{"formula": "gaseous V(O)Me3", "xc": "PBE0-D3(BJ)", "R(V-O), central atom-ligand [Å]": 1.554, "R(V-C), central atom-ligand [Å]": 2.003, "intrinsic atomic orbital partial charge on the central vanadium [e]": 1.37, "Q_Bader of the central V [e]": 1.93}
{"formula": "gaseous VO⁻", "case": "triplet, anion of: vanadium monoxide", "xc": "ωB97X-D3(BJ)", "V–O interatomic distance [Å]": 1.595}
{"formula": "gaseous VOCl2", "case": "name: dichlorooxovanadium", "xc": "ωB97X-D3(BJ)", "V–O interatomic distance [Å]": 1.542, "centre-to-ligand V–Cl distance [Å]": 2.164, "angle subtended at V by two Cl atoms [deg]": 125, "θ(Cl–V–O) [deg]": 118}
{"formula": "second intermediate in the aqueous cleavage of the V-O bond of VO(OH)2-OVO(OH)2 (a cluster model of V2O5) by F⁻", "case": "3 further explicit waters, etchant at 1 mol/L, a path on which the metal first binds the new group; at this point: with the bond whole and a new group other than water on the metal", "xc": "B3LYP-D4/C-PCM", "V–O distance to the leaving group [Å]": 1.879, "V–F distance to the incoming group [Å]": 1.790, "angle between the newly bound group and the leaving group at the reaction center [deg]": 111}
{"formula": "the third transition state in the aqueous cleavage of the V-O bond of VO(OH)2-OVO(OH)2 (a cluster model of V2O5) by F⁻", "case": "3 further explicit waters, etchant at 1 mol/L, a path on which the metal first binds the new group; at this point: V-O breaks", "xc": "B3LYP-D4/C-PCM", "V–O distance to the leaving group [Å]": 2.950, "imaginary frequency magnitude [cm^-1]": 53}
{"formula": "first intermediate of V–O bond scission in VO(OH)2-OVO(OH)2 (V2O5 cluster model) by aqueous HF2⁻", "case": "3 further explicit waters, etchant at 1 mol/L, a path on which the metal first binds the new group; at this point: with the bond whole and a new group other than water on the metal", "xc": "B3LYP-D4/C-PCM", "V–O distance to the leaving group [Å]": 1.778, "V–F distance to the incoming group [Å]": 1.798, "angle between the newly bound group and the leaving group at the reaction center [deg]": 109}
{"formula": "gaseous VOBr3", "case": "name: tribromooxovanadium", "xc": "ωB97X-D3(BJ)", "V–O interatomic distance [Å]": 1.530, "centre-to-ligand V–Br distance [Å]": 2.269, "angle subtended at V by two Br atoms [deg]": 111, "θ(Br–V–O) [deg]": 108}
{"formula": "gaseous VOCl", "case": "name: chlorooxovanadium", "xc": "ωB97X-D3(BJ)", "V–O interatomic distance [Å]": 1.571, "V–Cl interatomic distance [Å]": 2.265, "θ(Cl–V–O) [deg]": 150}
{"formula": "gaseous V(OMe)2⁺", "case": "triplet, cation of: dimethoxovanadium", "xc": "ωB97X-D3(BJ)", "centre-to-ligand V–O distance [Å]": 1.712, "angle subtended at V by two O atoms [deg]": 177}
{"formula": "gaseous VO(NH2)3⁻", "case": "doublet, anion of: triamidooxovanadium", "xc": "ωB97X-D3(BJ)", "V–O interatomic distance [Å]": 1.608, "distance from the V centre to the nearest ligand N atom [Å]": 1.932, "maximum V–N distance (central atom to ligand) [Å]": 1.952, "smallest ∠(N–V–N) [deg]": 95, "widest N–V–N angle [deg]": 114, "N-V-O bond angle (min.) [deg]": 112}
{"formula": "gaseous V(O)Me3⁻", "case": "doublet, anion of: trimethyloxovanadium", "xc": "ωB97X-D3(BJ)", "V–O interatomic distance [Å]": 1.598, "distance from the V centre to the nearest ligand C atom [Å]": 2.090, "maximum V–C distance (central atom to ligand) [Å]": 2.115, "smallest ∠(C–V–C) [deg]": 101, "widest C–V–C angle [deg]": 112, "C-V-O bond angle (min.) [deg]": 106}
{"formula": "gaseous V(O)H2", "case": "name: dihydridooxovanadium", "xc": "ωB97X-D3(BJ)", "V–O interatomic distance [Å]": 1.545, "centre-to-ligand V–H distance [Å]": 1.649, "angle subtended at V by two H atoms [deg]": 105, "θ(H–V–O) [deg]": 107}